Formula & Space group & Case & Theory & Remark & Result \\
\hline
In$_{4}$GaAs$_{3}$Sb$_{2}$ & #44 & biaxial ε$_{∥}$ = +1.5%, (010) plane & r2SCAN meta-GGA & - & maximum first-shell As–neighbour separation r$_{max}$ 2.903 angstrom; perpendicular strain ε$_{⊥}$ along the (010) normal -0.751 % \\
Ga$_{2}$PAs & #8 & biaxial ε$_{∥}$ = +1%, (010) plane & r2SCAN meta-GGA & - & maximum first-shell As–neighbour separation r$_{max}$ 2.471 angstrom; perpendicular strain ε$_{⊥}$ along the (010) normal -0.481 % \\
Ga$_{4}$AlAs$_{2}$Sb$_{3}$ & #44 & biaxial ε$_{∥}$ = +2%, (100) plane & HSE06 hybrid DFT & - & maximum first-shell As–neighbour separation r$_{max}$ 2.526 angstrom; perpendicular strain ε$_{⊥}$ along the (100) normal -0.940 % \\
C$_{8}$H$_{18}$As$_{2}$O$_{4}$ & #12 & under 4 GPa pressure & HSE06+D3 & - & maximum first-shell As–neighbour separation r$_{max}$ 1.501 angstrom; ΔV/V -19.40 % \\
B$_{6}$As$_{5}$Sb & #8 & biaxial ε$_{∥}$ = -2%, (001) plane & HSE06 hybrid DFT & - & maximum first-shell As–neighbour separation r$_{max}$ 2.094 angstrom; perpendicular strain ε$_{⊥}$ along the (001) normal 0.926 % \\
In3Al2Sb2As3 & Imm2 & - & r2SCAN meta-GGA & - & maximum first-shell As–neighbour separation r$_{max}$ 2.657 angstrom \\
Sc$_{4}$As$_{2}$SbSe & #10 & biaxial ε$_{∥}$ = +2.4%, (001) plane & r2SCAN meta-GGA & - & maximum first-shell As–neighbour separation r$_{max}$ 2.788 angstrom; perpendicular strain ε$_{⊥}$ along the (001) normal -1.827 % \\
Al$_{6}$AsP$_{5}$ & #8 & uniaxial strain ∥ [001]: -1% & r2SCAN meta-GGA & - & maximum first-shell As–neighbour separation r$_{max}$ 2.437 angstrom; mean strain normal to the load axis 0.253 % \\
Al$_{5}$Ga$_{3}$P$_{4}$As$_{4}$ & #1 & uniaxial strain ∥ [100]: -3% & DFT (PBEsol) & - & maximum first-shell As–neighbour separation r$_{max}$ 2.744 angstrom; mean strain normal to the load axis 1.304 % \\
In$_{3}$GaAs$_{2}$Sb$_{2}$ & #25 & uniaxial strain ∥ [010]: -1% & r2SCAN meta-GGA & - & maximum first-shell As–neighbour separation r$_{max}$ 2.665 angstrom; mean strain normal to the load axis 0.267 % \\
Al3B4N6As & R3m & - & r2SCAN meta-GGA & doubtful: a label or description may not fit the structure that was computed & maximum first-shell As–neighbour separation r$_{max}$ 1.937 angstrom \\
Ga$_{5}$Al$_{3}$As$_{8}$ & #8 & under 8 GPa pressure & r2SCAN meta-GGA & - & maximum first-shell As–neighbour separation r$_{max}$ 2.395 angstrom; ΔV/V -8.503 % \\
Al$_{3}$Sb$_{2}$As & #63 & uniaxial strain ∥ [001]: +1.2% & r2SCAN meta-GGA & - & maximum first-shell As–neighbour separation r$_{max}$ 2.772 angstrom; mean strain normal to the load axis -0.330 % \\
AsSe & P21/c & +1% uniaxial strain along [010] & r²SCAN+D3(BJ) & - & maximum first-shell As–neighbour separation r$_{max}$ 2.588 angstrom \\